{"formula": "triclinic Mn₇(HPO₄)₄(PO₄)₂", "sg": "P1̄", "xc": "DFT-HSE06", "sizes of the largest moments within atomic spheres (Mn) [μB]": 4.31}
{"formula": "monoclinic Ca₂CoO₄", "sg": "P2₁/c", "xc": "DFT-HSE06", "sizes of the largest moments within atomic spheres (Co) [μB]": 3.04, "sizes of the largest moments within atomic spheres (O) [μB]": 0.41}
{"formula": "monoclinic MnRh₂IrS₈", "sg": "P2/m", "xc": "DFT-HSE06", "sizes of the largest moments within atomic spheres (Mn) [μB]": 1.45, "sizes of the largest moments within atomic spheres (Rh) [μB]": 0.16, "sizes of the largest moments within atomic spheres (S) [μB]": 0.15}
{"formula": "monoclinic Ba₄CaCu₂V₄F₂₈", "sg": "C2", "xc": "DFT-HSE06", "sizes of the largest moments within atomic spheres (V) [μB]": 1.51, "sizes of the largest moments within atomic spheres (Cu) [μB]": 0.80}
{"formula": "tetragonal SrCoCl₄", "sg": "I4₁/a", "xc": "DFT-HSE06", "sizes of the largest moments within atomic spheres (Co) [μB]": 2.63}
{"formula": "rhombohedral Rb₂Cd₃ZnF₁₂", "sg": "R3̄m", "xc": "DFT-HSE06", "sizes of the largest moments within atomic spheres (Zn) [μB]": 0.23, "sizes of the largest moments within atomic spheres (F) [μB]": 0.15, "sizes of the largest moments within atomic spheres (Cd) [μB]": 0.10}
{"formula": "MnNpO4", "sg": "Cmmm", "xc": "DFT-HSE06", "sizes of the largest moments within atomic spheres (Mn) [μB]": 4.06, "sizes of the largest moments within atomic spheres (Np) [μB]": 1.20}
{"formula": "rhombohedral Li₂MgVF₆", "sg": "R3", "xc": "DFT-HSE06", "sizes of the largest moments within atomic spheres (V) [μB]": 2.29}
{"formula": "triclinic Na₂Ni(SeO₄)₂", "sg": "P1̄", "xc": "DFT-HSE06", "sizes of the largest moments within atomic spheres (Ni) [μB]": 1.72}
{"formula": "orthorhombic Pb₃MnBr₈", "sg": "C222", "xc": "DFT-HSE06", "sizes of the largest moments within atomic spheres (Mn) [μB]": 4.57}
{"formula": "trigonal Na₅Os₃O₁₂", "sg": "P31m", "xc": "DFT-HSE06", "sizes of the largest moments within atomic spheres (Os) [μB]": 0.11}
{"formula": "monoclinic copper oxyselenite", "xc": "DFT-HSE06", "sizes of the largest moments within atomic spheres (Cu) [μB]": 0.74, "sizes of the largest moments within atomic spheres (O) [μB]": 0.15, "lab value": "Cu2O(SeO3) (P213): ordered moment 0.61 μB (for Cu, total ordered moment per Cu, two-sublattice ferrimagnetic model, neutron powder diffraction)"}